Simulation summary

Compound & System & Theory & Remark & Shortest Zr-O bond distance [angstrom] & Largest bond length d(Zr–O) [angstrom] & Zr–N bond length to the adsorbate [angstrom] \\
\hline
hydroxylated monoclinic ZrO$_2$($\bar{1}$11) surface (4.5 bridging OH/nm²) & surface Zr atom (bonded to 6 O, and to N of the adsorbate; 1.3 Å below the adsorbate-free surface's top heavy atom) beside the adsorbed product of the step O-H* + O-Hf(NEtMe)3* → (O)2Hf(NEtMe)2* + HNEtMe (earlier: Hf(NEtMe)4 binds at O-H and loses NEtMe as HNEtMe), coverage 0.75 per nm² & r2SCAN+rVV10 & the product may have lower forms & 2.10 & 2.22 & 2.42 \\